Calculated properties

InSnS3 (0001) [No. 148] | r²SCAN+rVV10 | surface formation energy: 0.17 J m⁻²